Simulation summary

compound & case & functional & remark & C 1s BE (vs. E$_{vac}$ of the adsorbate-free surface, one-point calibration to experiment) [eV] \\
\hline
α-cristobalite SiO2(101) with 4.9 single silanols per nm² & C atom (in C2F4; bonded to 2 F and C, and to O of the surface) of reacted C2F4 (turned into C2HF4O (with OH from the slab, on Si)), coverage 0.61 per nm² & HSE06 ΔSCF on r2SCAN+rVV10 geometries & its lab check passed, but had no case like this; other products may be lower & 297.23 \\